{"compound": "HfZr5Ru4", "space_group": "P4/mmm", "system": "(110) surface, 9.1 Å film", "method": "r2SCAN+SOC", "work function [eV]": 4.1}